Calculated properties

## CdSiNSb (P3m1, No. 156), (11-20) facet, slab thickness = 5.9 Å
HSE06 results
ionization potential: 5.36 eV